compound; symmetry; case; functional; remark; ionization potential [eV]
ScCl₃; #148; freestanding sheet, 1 layer; PBE+D3(BJ); -; 8.14
AlGaInP₃(11-20) slab; #156; 5.9 Å film; HSE06@PBE; -; 5.89
SnGe₂SeTe₂(010) slab; #8; 10.4 Å film; HSE06@PBE; -; 4.70
H₄NBr(110) slab; #215; 14.0 Å film; GGA-PBEsol; -; 5.63
BiSbSTe₂(010) slab; #8; 4.2 Å film; GGA-PBEsol; -; 4.88
ordered Hf₀.₅Zr₀.₅S₂; #12; freestanding sheet, 1 layer; LDA; -; 6.50
H₂Al₂S₃O; -; freestanding sheet; GGA-PBEsol; doubtful; 4.89
t-SnBaF₄; -; freestanding sheet, 1 layer; PBE+D3(BJ); -; 5.57